{"compound": "ordered Hf0.5Zr0.5O2", "space_group": "#4", "system": "Mg substituting for Zr (Mg_Zr), an ordered alloy", "method": "DD-RSH-CAM", "closest magnesium–oxygen distance, charge state 0 [angstrom]": 1.97, "Mg displacement from the ideal lattice site, charge state 0 [angstrom]": 0.32, "closest magnesium–oxygen distance, charge state -2 [angstrom]": 2.06, "Mg displacement from the ideal lattice site, charge state -2 [angstrom]": 0.13}
{"compound": "cubic Sc2O3", "system": "interstitial Mg atom (Mg_i)", "method": "r²SCAN", "remark": "this charge state isn't settled", "closest magnesium–oxygen distance, charge state -2 [angstrom]": 2.01, "closest magnesium–oxygen distance, charge state -3 [angstrom]": 2.00, "closest magnesium–oxygen distance, charge state -4 [angstrom]": 2.00}